First-principles data

PdSe6I2 (space group P-1), sheet, 1 layer by rVV10 (remark: doubtful: it relaxed to a cell whose proportions differ from the given one's by over 8%) → ionization potential 5.61 eV
MgBaF4, (010) film, about 7 Å thick, with H for the outermost F by LDA → ionization potential 5.56 eV
Al2InP2Sb(100) surface (space group Imm2, no. 44), 12.3 Å film by PBEsol → ionization potential 4.96 eV
HfSn2F8, sheet by HSE06 → ionization potential 7.24 eV
ordered CuIn0.5Al0.5Te2(100) surface (space group I-4, no. 82), 12.2 Å film by HSE06 → ionization potential 5.23 eV
VZn2AcN4(100) surface (space group I-42m, no. 121), 10.7 Å film by PBEsol → ionization potential 5.09 eV
Sb6S4Te5 (space group C2/m, no. 12), sheet, 2 layers by HSE06+D3 → ionization potential 5.50 eV
PdPb2Cl6(001) surface (space group P21/c, no. 14), 16.1 Å film by BEEF-vdW → ionization potential 6.48 eV
Cu2SiS2Se (space group Imm2), (010) surface, 5.5 Å film by r2SCAN → ionization potential 4.89 eV
ZrSn2S2Se4 (space group Cm), sheet, 2 layers by HSE12s (remark: doubtful) → ionization potential 6.68 eV
Al4N2PAs(11-20) surface (space group P3m1, no. 156), 7.0 Å film by HSE06 → ionization potential 5.52 eV
GdLiO2(001) surface (space group Pnma, no. 62), 7.9 Å film by PBEsol → ionization potential 4.37 eV